Within r2SCAN+U, Ba2UMoO6 (Fm-3m) is found to have a Mo quadrupolar coupling magnitude of 0.019 MHz, a highest zero-field quadrupole resonance frequency of the Mo nuclei of 0.006 MHz, a V_zz at the O nucleus of 1.82 ×10²¹ V/m², an O quadrupolar asymmetry parameter η_Q of 0.00, an O quadrupolar coupling magnitude of 1.13 MHz and a highest zero-field quadrupole resonance frequency of the O nuclei of 0.338 MHz.
Within r²SCAN, Mo4Ni2C (Fd-3m) is found to have a shear modulus G of 133 GPa, a Young's modulus of 346 GPa, a Poisson's ratio ν of 0.30, a density of 9.61 g/cc, a bulk modulus of 289 GPa and a universal elastic anisotropy (A_U) of 0.02.
Within r²SCAN, Ga2SeS2 (Imm2) is found to have a S 3p-band center vs. VBM (occupied states) of -4.15 eV.
Within r²SCAN, FeIr5Al4 (P4/mmm) is found to have a volume scaling exponent of the magnetic moment of 0.32 and a bulk modulus of 250 GPa.
Within r2SCAN+rVV10 shifted to the HSE06 gap, K2Sc2SnSe6 (C2/m) is found to have a long-wavelength refractive index of 2.53, an ε_∞ of 6.42, a n(589 nm) of 2.90, a zero-frequency electronic birefringence Δn(0) of 0.344, a birefringence at 589 nm of 0.651 and a direct absorption onset at α = 1 μm⁻¹ of 1.82 eV.
SrHoSi4N7 (P63mc) was studied in r2SCAN shifted to the HSE06 gap, where its long-wavelength refractive index equals 2.11, its ε_∞ equals 4.46, its n(589 nm) equals 2.16, its zero-frequency electronic birefringence Δn(0) equals 0.010, its birefringence at 589 nm equals 0.013 and its ν_d equals 35.
Li3Sr2PaSe6 (C2/m) was studied in HSE06, where its computed E_g equals 2.75 eV.
Within r²SCAN, LaIrSi (P63/mmc) is found to have an orbital-resolved DOS at E_F for La 5d (eV⁻¹ per La atom) of 0.71, an orbital-resolved DOS at E_F for La 4f (eV⁻¹ per La atom) of 0.095, an orbital-resolved DOS at E_F for Ir 5d (eV⁻¹ per Ir atom) of 0.61 and an orbital-resolved DOS at E_F for Si 3p (eV⁻¹ per Si atom) of 0.56.
Within r²SCAN, Ti6FeNi (I4/mmm) is found to have a Curie–Weiss θ of 222 K.
CsBaMnS4 (P21/m) was studied in r2SCAN+rVV10, where its site-projected magnetic moment of Mn equals 1.84 μ_B.
Hf4GaGe (I422) was studied in r²SCAN, where its ρλ along the worst axis equals 22.7 ×10⁻¹⁶ Ω m².
Rb3Co2H9 (P63/mmc) was studied in r²SCAN, where its m_e* equals 2.00 m₀.